Compound & Symmetry & System & Method & O–O–Si bond angle [degrees] \\
\hline
alpha-quartz SiO2 & P3221 & Ge on Si's site next to interstitial O, charge 0, C1 symmetry, atom: the defect's O, with 1 O and 1 Si as neighbours & r2SCAN & 98 \\